crystal & space group & system & method & remark & result & lab value \\
\hline
1T-TaS$_{2}$ & - & [11$\bar{2}$0] axis strained by +2%, remaining dimensions unchanged & r2SCAN+D3(BJ) & - & mean distance to the nearest neighbour 2.466 Å; shortest distance from Ta to its first shell of neighbours 2.466 Å; longest distance from Ta to its first shell of neighbours 2.475 Å & - \\
NaLaZr$_{2}$O$_{6}$ & No. 31 & - & MACE-MPA-0 (machine-learned potential) & - & lowest optical phonon at the zone centre (negative if imaginary) 84.94 cm⁻¹ & - \\
Fe$_{3}$Si$_{2}$ & No. 166 & (0001) in-plane biaxial strain of -2.25% & AM05 & - & computed band gap 0.0 eV & - \\
CaCd$_{2}$S$_{3}$ & No. 12 & - & r2SCAN & - & hole mass (harmonic mean over directions) 0.521 m_e; shear modulus (Hill average) 34.90 GPa; Young's modulus (Hill average) 90.43 GPa; Poisson's ratio (Hill average) 0.295; longitudinal speed of sound in a polycrystal 5.052 km/s & - \\
Pd$_{8}$Ag & No. 139 & (001) in-plane biaxial strain of +2.4% & GFN1-xTB (tight binding) & - & volume 16 Å³/atom & - \\
CdPo & F-43m & - & PBEsol+SOC & - & energy of formation -0.1 eV/atom & - \\
willemite-II Si$_{3}$N$_{4}$ & - & (001) in-plane biaxial strain of +1% & PBE0@PBE & - & computed band gap 6.1 eV & unstrained Si3N4 (amorphous): band gap = 5.0 eV (stoichiometric) \\
Cs2ReF6 & P-3m1 & - & HSE06 & - & largest spin moment on one atom 1.554 μB & - \\
Sn4S7Te & P3m1 & on the lattice of W4S7Te & rVV10 & - & mean distance to the nearest neighbour 2.596 Å; mean distance from the Sn site to its 6 nearest neighbours 2.631 Å & - \\
PdNi$_{6}$Co$_{3}$Sn$_{2}$ & No. 164 & - & rMS-RPBEl & - & density of states within about 0.4 eV of the Fermi level 0.807 states/eV per atom; spin polarisation near the Fermi level -39.21 %; largest spin moment on one atom 1.980 μB & - \\
CeFeGe2 & Cmcm & - & HSE12s & doubtful: it relaxed to a cell whose proportions differ from the given one's by over 8% & computed band gap 0.0 eV & - \\
UCuP$_{2}$ & No. 139 & (001) in-plane biaxial strain of +1.5% & r2SCAN & - & density of states within about 0.2 eV of the Fermi level 0.654 states/eV per atom; spin polarisation near the Fermi level 61.57 %; largest spin moment on one atom 1.908 μB & - \\
TaMo2S4 & C2/m & - & r2SCAN & - & density of states within about 0.2 eV of the Fermi level 0.312 states/eV per atom & - \\
C5H11NO2 & P21/c & - & optB88-vdW & - & mean electron mass 4.72 m_e & - \\
Ba$_{3}$NaMg$_{4}$ & No. 123 & fixed Ba$_{3}$SrMg$_{4}$ cell & HSE12s & - & computed band gap 0.0 eV & - \\
CrPt2Al & P4/mmm & - & AM05 & doubtful: it includes the strain energy of another functional's geometry & energy of formation -0.5 eV/atom & - \\
La$_{2}$Ni$_{4}$InSi$_{3}$ & No. 115 & - & MACE-MPA-0 (machine-learned potential) & - & bulk modulus 98 GPa & - \\
C$_{7}$H$_{13}$ClN$_{2}$O$_{5}$ & No. 14 & - & r2SCAN+D3(BJ) & - & mean electron mass 3.64 m_e & - \\
Mg$_{5}$Hg$_{2}$Se$_{7}$ & No. 160 & - & PET-OMat-S (machine-learned potential) & - & shear modulus (Hill average) 15.17 GPa; Young's modulus (Hill average) 40.77 GPa; elastic constant C11 68.50 GPa; elastic constant C12 33.85 GPa; elastic constant C13 28.99 GPa; elastic constant C33 71.09 GPa & - \\
Mn2Fe3Sn3 & Pmmm & - & PBEsol & - & net moment 1.3 μB/atom & - \\
Fe$_{3}$Au$_{8}$ & No. 12 & spin polarisation off & HSE06 & - & computed band gap 0.0 eV & - \\
Zr$_{4}$TaGe$_{3}$ & No. 140 & - & vdW-DF3-opt1 & - & volume 18 Å³/atom & - \\
Cu$_{5}$SnGe & No. 123 & - & TM & doubtful: it includes the strain energy of another functional's geometry & energy of formation 0.0 eV/atom & - \\
Mo$_{4}$MnGaSe$_{8}$ & No. 216 & (111) in-plane biaxial strain of -2% & PBEsol & - & volume 20 Å³/atom & - \\
Cu2NiMoO6 & R3 & on the lattice of Mn2NiMoO6 & optB88-vdW & - & net moment 0.1 μB/atom & - \\
TaCu$_{3}$Al$_{2}$ & No. 194 & - & r2SCAN & - & lattice constant a 4.114 Å; lattice constant c 11.14 Å; density 8.659 g/cm³; mean distance to the nearest neighbour 2.494 Å & - \\
ZrNbCAs & P3m1 & - & r2SCAN & - & density 7.356 g/cm³; mean distance to the nearest neighbour 2.385 Å; lattice constant a 3.395 Å; lattice constant c 24.52 Å & - \\
CdCuGe$_{2}$P$_{3}$As & No. 1 & - & PBEsol & - & density of states within about 0.2 eV of the Fermi level 0.472 states/eV per atom & - \\
TiCoCu & No. 107 & at p = 7.5 GPa & r2SCAN & - & volume 12 Å³/atom & - \\
CaLaIrZn & No. 38 & [001] axis strained by -2.25%, remaining dimensions unchanged & rev-vdW-DF2 & - & density of states within about 0.2 eV of the Fermi level 0.677 states/eV per atom; mean Fermi velocity 3.641 10⁵ m/s & - \\
In$_{4}$PAsSb$_{2}$ & No. 5 & - & PBEsol & - & energy of formation -0.1 eV/atom & - \\
Ni$_{3}$Au$_{2}$Zn$_{3}$ & No. 115 & ε_[001] = +0.75%, uniaxial & CHGNet 0.3.0 (machine-learned potential) & - & volume 14 Å³/atom & - \\